Zr3RuRh2 (P-3m1, trigonal) by hybrid DFT (HSE06) → average DOS within approximately ±0.2 eV of the Fermi level 0.696 states/eV per atom
Y4AgZn (P4/mmm, tetragonal), (110)-oriented surface, 7.5 Å thick film by DFT (r2SCAN) → average DOS within approximately ±0.2 eV of the Fermi level 1.241 states/eV per atom